When an O atom (of a hydroxyl; neighbours Zn at 1.89 Å (which has 2 O), Zn at 1.97 Å (4 O); H at 0.984 Å; 0.98 Å from the defect) at interstitial H (charge -1; as a hydroxyl; nearest metals Zn at 2.3 Å, Zn at 2.4 Å, Ga at 2.6 Å, Zn at 2.9 Å and Ga at 2.9 Å) in amorphous gallium zinc oxide with an atomic Ga:Zn ratio of 1:1 is calculated with LAK ΔSCF on r2SCAN geometries (remark: a learned potential made the glass; metals trap two of the electrons; includes a lasting rearrangement of the glass; without the cell's charged background, about 0.2 eV higher per unit of positive charge), the core-level O 1s binding-energy shift (relative to its element's mean in the defect-free film) is 0.95 eV.
We ran PBEsol ΔSCF on r2SCAN+rVV10 geometries on an O atom (bonded to O and 3 Ti of the surface) of adsorbed atomic O on surface-hydroxylated anatase TiO2(001) (4.7 OH_t/nm²) (surface coverage 0.78 nm⁻²) (remark: not checked against measurements; the real surface's full reconstruction is left out; a bond of the surface opens; less sure, as electrons probably drifted into a level that the hole pulls down) and found that its core-level O 1s binding-energy shift (relative to O bonded to 2 H in gaseous H2O) is -1.45 eV.
We ran HSE06 ΔSCF on an O atom (bonded to 1 Si at 1.63 Å and 2 Hf at 2.15 to 2.17 Å; 4.7 Å from the defect's centre; 0.2 Å into the amorphous SiO2 from the interface) at an O vacancy with added 2 F (charge 0; 0.8 Å into the amorphous HfO2 from the interface) in a stack of amorphous SiO2 with an amorphous HfO2 overlayer (remark: atoms' shifts narrowly missed their lab check; one small model of the interface; includes a wider rearrangement of the stack; includes this model's interface dipole) and found that its core-level O 1s binding-energy shift (relative to the mean line inside the amorphous HfO2 without the defect) is 1.07 eV.
We ran PBEsol ΔSCF on r2SCAN+rVV10 geometries on an O atom (in C8H21HfN2O2; bonded to C and Hf) of the adsorbed product of the step O-Hf(NEtMe)3* + glycol → O-Hf(NEtMe)2(OCH2CH2OH)* + HNEtMe (earlier: Hf(NEtMe)4 binds at O-H and loses NEtMe as HNEtMe) on α-cristobalite SiO2(101) with 4.9 single silanols per nm² (coverage 0.61 per nm²) (remark: not checked against measurements; the product may have lower forms) and found that its core-level O 1s binding-energy shift (relative to O bonded to H and C in gaseous glycol, a mean over 2 such atoms) is -1.90 eV.
We ran HSE06 ΔSCF on r2SCAN geometries on an O atom (neighbours Ga at 1.89 Å (which has 4 O), Ga at 2.15 Å (5 O), In at 2.22 Å (5 O), In at 2.38 Å (4 O); 2.68 Å from the defect) at interstitial H (charge -1; as H on metal; nearest metals Ga at 1.7 Å, In at 1.8 Å, Ga at 2.7 Å, In at 3.1 Å and Ga at 3.3 Å) in amorphous In-Ga oxide (In:Ga = 1:1) (remark: not checked against measurements; a learned potential made the glass; usually not the lowest form at this charge; includes a lasting rearrangement of the glass; without the cell's charged background, about 0.2 eV higher per unit of positive charge) and found that its core-level O 1s binding-energy shift (relative to its element's mean in the defect-free film) is 0.52 eV.
When an O atom (neighbours In at 2.01 Å (which has 4 O), Zn at 2.01 Å (4 O), Zn at 2.12 Å (4 O), Zn at 2.27 Å (4 O); 2.29 Å from the defect) at an O vacancy (charge 0; the missing O was bonded to 1 In and 3 Zn; nearest metals Zn at 1.7 Å, Zn at 1.9 Å, Zn at 2.0 Å, In at 2.6 Å and Zn at 3.1 Å) in amorphous indium zinc oxide with an atomic In:Zn ratio of 1:5 is calculated with r2SCAN ΔSCF (remark: not checked against measurements; a learned potential made the glass; it may ionize in a larger cell), the core-level O 1s binding-energy shift (relative to its element's mean in the defect-free film) is -0.33 eV.
We ran r2SCAN ΔSCF on HSE06 geometries on an O atom (bonded to 2 Si at 1.63 to 1.64 Å with an angle of 125°; 2.5 Å from the defect's centre; 1.1 Å into the amorphous SiO2 from the interface) at interstitial H (charge +1; 1.4 Å into the Si0.75Ge0.25 from the interface) in a stack of SiO2/strained-Si0.75Ge0.25(110) (in-plane lattice constant of Si) (remark: atoms' shifts narrowly missed their lab check; one small model of the interface) and found that its core-level O 1s binding-energy shift (relative to the mean line inside the amorphous SiO2 without the defect) is -0.38 eV.
When an O atom (neighbours Zn at 1.89 Å (which has 3 O), Zn at 1.91 Å (4 O), Zn at 1.92 Å (4 O); 2.89 Å from the defect) at an O vacancy holding one H (charge -1; as H on metal; the missing O was bonded to 1 In and 3 Zn; nearest metals Zn at 1.5 Å, Zn at 1.9 Å, In at 2.2 Å, Zn at 2.7 Å and Zn at 2.9 Å) in amorphous indium zinc oxide with an atomic In:Zn ratio of 1:3 is calculated with LAK ΔSCF on r2SCAN geometries (remark: not checked against measurements; a learned potential made the glass; it may ionize in a larger cell; metals trap two of the electrons, and in HSE06 such forms are almost never as stable as charge +1; without the cell's charged background, about 0.2 eV higher per unit of positive charge), the core-level O 1s binding-energy shift (relative to its element's mean in the defect-free film) is -0.13 eV.
We ran PBEsol ΔSCF on r2SCAN geometries on an added O atom (bonded to 6 Ti at 2.17 to 2.21 Å; 4.3 Å into the electrode from the electrode's outer plane) at O on N's site (4.3 Å into the electrode from the electrode's outer plane) in a stack of sandwich of non-crystalline Al2O3 between TiN(001) slabs (oxygen content raised by 5.2 atoms per nm²) (remark: atoms' shifts narrowly missed their lab check; one small model of the interface; the stack has a lower, rebuilt form; the shift's zero is unsure by a few tenths of an eV; includes this model's interface dipole) and found that its core-level O 1s binding-energy shift (relative to the mean line 3 to 5.5 Å from the metal in the amorphous Al2O3 without the defect) is 0.75 eV, its initial-state part of the O 1s shift (relative to the mean line 3 to 5.5 Å from the metal in the amorphous Al2O3 without the defect) is 2.44 eV and its final-state (screening) part of the O 1s shift (relative to the mean line 3 to 5.5 Å from the metal in the amorphous Al2O3 without the defect) is -1.69 eV.
When an O atom (of a hydroxyl; neighbours Ga at 2.05 Å (which has 6 O), Ga at 2.12 Å (5 O), Ga at 2.19 Å (5 O); H at 0.979 Å; 0.98 Å from the defect) at interstitial H (charge +1; as a hydroxyl; nearest metals Ga at 2.5 Å, Ga at 2.5 Å, Ga at 2.6 Å, Ga at 2.8 Å and Ga at 2.8 Å) in amorphous Ga2O3 is calculated with HSE06 ΔSCF on r2SCAN geometries (remark: a learned potential made the glass; without the cell's charged background, about 0.2 eV higher per unit of positive charge), the core-level O 1s binding-energy shift (relative to its element's mean in the defect-free film) is 1.16 eV.
When an O atom (of a hydroxyl; neighbours In at 2.19 Å (which has 5 O), In at 2.21 Å (6 O); H at 0.972 Å; 0.97 Å from the defect) at interstitial H (charge +1; as a hydroxyl; nearest metals In at 2.4 Å, In at 2.6 Å, Ga at 2.8 Å, In at 2.8 Å and In at 3.0 Å) in amorphous indium gallium oxide with an atomic In:Ga ratio of 3:1 is calculated with HSE06 ΔSCF on r2SCAN geometries (remark: a learned potential made the glass; includes a lasting rearrangement of the glass; without the cell's charged background, about 0.2 eV higher per unit of positive charge), the core-level O 1s binding-energy shift (relative to its element's mean in the defect-free film) is 1.31 eV.
When an O atom (bonded to H and C; donating an H bond to O) of intact adsorbed acetic acid on fluorinated wurtzite ZnO(10-10) with 11.9 F per nm² (surface coverage 0.75 nm⁻²) is calculated with HSE06 ΔSCF on r2SCAN+rVV10 geometries (remark: not checked against measurements; the surface is metastable, as it has a lower form), the core-level O 1s binding-energy shift (relative to O bonded to H and C in gaseous AcOH) is -0.66 eV.
When an O atom (bonded to 3 Al at 1.72 to 1.91 Å; 2.6 Å from the defect's centre; 5.3 Å into the amorphous Al2O3 from the interface) at an O vacancy (charge +2; 5.2 Å into the amorphous Al2O3 from the interface) in a stack of amorphous SiO2 with an amorphous Al2O3 overlayer is calculated with r2SCAN ΔSCF on HSE06 geometries (remark: atoms' shifts narrowly missed their lab check; one small model of the interface; includes a wider rearrangement of the stack), the core-level O 1s binding-energy shift (relative to the same atom without the defect) is 0.49 eV.
When an O atom (neighbours Zn at 1.93 Å (which has 4 O), Zn at 1.95 Å (4 O), Zn at 1.98 Å (3 O), Zn at 2.17 Å (5 O); 3.12 Å from the defect) at interstitial H (charge -1; as H on metal; nearest metals Zn at 1.6 Å, In at 2.2 Å, Zn at 2.6 Å, Ga at 2.7 Å and Ga at 3.1 Å) in amorphous In-Ga-Zn oxide (In:Ga:Zn = 1:3:6) is calculated with r2SCAN ΔSCF (remark: not checked against measurements; a learned potential made the glass; usually not the lowest form at this charge; includes a lasting rearrangement of the glass; without the cell's charged background, about 0.2 eV higher per unit of positive charge), the core-level O 1s binding-energy shift (relative to its element's mean in the defect-free film) is -0.14 eV.
We ran LAK ΔSCF on r2SCAN geometries on an O atom (neighbours Zn at 1.95 Å (which has 4 O), Ga at 1.95 Å (4 O), Zn at 1.97 Å (4 O), Ga at 2.03 Å (4 O); 2.38 Å from the defect) at an O vacancy holding one H (charge -1; as H on metal; the missing O was bonded to 2 Ga and 1 Zn; nearest metals Ga at 1.4 Å, Zn at 1.9 Å, Ga at 2.3 Å, Ga at 3.0 Å and Zn at 3.4 Å) in amorphous InGaZnO4 (remark: not checked against measurements; a learned potential made the glass; it may ionize in a larger cell; metals trap two of the electrons, and in HSE06 such forms are almost never as stable as charge +1; without the cell's charged background, about 0.2 eV higher per unit of positive charge) and found that its core-level O 1s binding-energy shift (relative to its element's mean in the defect-free film) is 0.11 eV.
We ran r2SCAN ΔSCF on a Be–O defect pair (Be_B–O_N) in cubic boron nitride (charge 0, atom: O with 3 B at 1.60 Å and 1 Be at 1.70 Å, part of the defect) (remark: such values missed their lab check) and found that its core-level O 1s binding-energy shift (relative to O on N's site at charge +1) is -0.88 eV, its initial-state part of the O 1s shift (relative to O on N's site at charge +1) is -1.16 eV and its final-state (screening) part of the O 1s shift (relative to O on N's site at charge +1) is 0.28 eV.
We ran r2SCAN ΔSCF on a Ta–O defect pair (Ta_Zr–O_i) in monoclinic zirconia (charge -1, atom: O with 1 Ta at 2.02 Å, 2 Zr at 2.16 to 2.25 Å and 5 O at 2.31 to 2.60 Å, part of the defect) (remark: such values missed their lab check) and found that its core-level O 1s binding-energy shift (relative to the mean over O's sites in the perfect crystal) is -0.85 eV, its initial-state part of the O 1s shift (relative to the mean over O's sites in the perfect crystal) is -0.61 eV and its final-state (screening) part of the O 1s shift (relative to the mean over O's sites in the perfect crystal) is -0.24 eV.
When an O atom (bonded to H and O, and to Hf of the surface; donating an H bond to O) of intact adsorbed H2O2 on bare monoclinic HfO2(-111) (coverage 0.76 per nm²) is calculated with r2SCAN ΔSCF on r2SCAN+rVV10 geometries (remark: not checked against measurements; at best metastable, as a reacted form is lower; less sure, as electrons probably drifted into a level that the hole pulls down), the core-level O 1s binding-energy shift (relative to O bonded to H and O in gaseous H2O2) is -2.57 eV and the final-state (screening) part of the O 1s shift (relative to O bonded to H and O in gaseous H2O2) is -2.73 eV.
We ran HSE06 ΔSCF on r2SCAN geometries on a Ni atom occupying a Mg lattice site in rock-salt magnesium oxide (charge +2, atom: O with 1 Ni at 1.93 Å and 5 Mg at 2.12 to 2.35 Å, 1.9 Å from the defect) (remark: such values missed their lab check) and found that its core-level O 1s binding-energy shift (relative to the perfect crystal) is 1.27 eV.
When an O atom (bonded to 1 Al at 1.73 Å, 1 Zn at 1.94 Å and 1 In at 2.06 Å; 2.8 Å from the defect's centre; 0.2 Å into the amorphous In3GaZn2O8 from the interface) at an O vacancy with added H (charge +1; 0.8 Å into the amorphous In3GaZn2O8 from the interface) in a stack of amorphous In3GaZn2O8 with an amorphous Al2O3 overlayer is calculated with PBEsol ΔSCF on HSE06 geometries (remark: atoms' shifts narrowly missed their lab check; one small model of the interface), the core-level O 1s binding-energy shift (relative to the same atom without the defect) is 0.11 eV, the initial-state part of the O 1s shift (relative to the same atom without the defect) is 0.17 eV and the final-state (screening) part of the O 1s shift (relative to the same atom without the defect) is -0.06 eV.
We ran LAK ΔSCF on r2SCAN geometries on an O atom (neighbours In at 2.13 Å (which has 5 O), In at 2.29 Å (5 O), In at 2.32 Å (6 O), In at 2.33 Å (5 O); 2.4 Å from the defect) at an O vacancy (charge 0; the missing O was bonded to 3 In; nearest metals In at 1.9 Å, In at 1.9 Å, In at 2.5 Å, In at 3.0 Å and Ga at 3.4 Å) in In-Ga-Zn oxide (amorphous, 3:2:1 metal atomic ratio) (remark: not checked against measurements; a learned potential made the glass) and found that its core-level O 1s binding-energy shift (relative to its element's mean in the defect-free film) is -0.12 eV.
We ran r2SCAN ΔSCF on r2SCAN+rVV10 geometries on an O atom (bonded to C and Ti) of intact adsorbed Ti(OMe)4 on bare Ir(111) (coverage 0.98 per nm²) (remark: not checked against measurements) and found that its core-level O 1s binding-energy shift (relative to O bonded to C and Ti in gaseous Ti(OMe)4, after adding the adsorbate-free surface's work function) is -0.48 eV, its initial-state part of the O 1s shift (relative to O bonded to C and Ti in gaseous Ti(OMe)4, after adding the adsorbate-free surface's work function) is 1.56 eV and its final-state (screening) part of the O 1s shift (relative to O bonded to C and Ti in gaseous Ti(OMe)4, after adding the adsorbate-free surface's work function) is -2.04 eV.
When a hydroxyl's O at interstitial H (charge -1; with two electrons trapped on metals) in In-Ga-Zn oxide (amorphous, 1:1:2 metal atomic ratio) is calculated with r2SCAN ΔSCF (remark: a learned potential made the glass; without the cell's charged background, about 0.2 eV higher per unit of positive charge; most sites may ionize in a larger cell; some sites aren't minima in HSE06; most sites include a lasting rearrangement of the glass; most sites are probably less stable than at charge +1), the core-level O 1s binding-energy shift (relative to its element's mean in the defect-free film, mean over 33 sites) is 1.05 eV, the core-level O 1s binding-energy shift (relative to its element's mean in the defect-free film, lowest of 33 sites) is 0.17 eV, the core-level O 1s binding-energy shift (relative to its element's mean in the defect-free film, highest of 33 sites) is 1.87 eV, the core-level O 1s binding-energy shift (relative to its element's mean in the defect-free film, mean over the 3 sites where it's bonded to 1 Ga and 1 Zn) is 0.91 eV and the core-level O 1s binding-energy shift (relative to its element's mean in the defect-free film, mean over the 3 sites where it's bonded to 2 In and 1 Ga) is 1.18 eV.
When an O atom (bonded to 1 Zr at 2.02 Å and 3 Ti at 2.07 to 2.12 Å; 2.9 Å from the defect's centre; 1.1 Å outside the electrode's outer plane that the polarization points towards) at Cl on O's site (1.6 Å into the orthorhombic Hf0.5Zr0.5O2 from the electrode's outer plane that the polarization points towards) in a stack of Hf0.5Zr0.5O2 (orthorhombic) between TiN(111) contacts is calculated with LAK ΔSCF on r2SCAN geometries (remark: atoms' shifts narrowly missed their lab check; one small model of the interface; includes a wider rearrangement of the stack; atoms move off their sites; the stack's own moments are left out), the core-level O 1s binding-energy shift (relative to the same atom without the defect) is 0.35 eV.